Simulation summary

We ran r2SCAN on tetragonal Ir₈Nb₂PbMg₅ in P4/mmm (two solute atoms far from each other) (remark: doubtful: the average over energy may be far from the value at the Fermi level itself, and can even change the other way) and found that its density of states within about 0.4 eV of the Fermi level is 0.374 states/eV per atom.
When a substitutional Sn impurity at the In site (site 1 of 2) in tetragonal In₆ZnY in P4/mmm (1/24 substitution) is calculated with HSE06, the density of states within about 0.4 eV of the Fermi level is 0.418 states/eV per atom.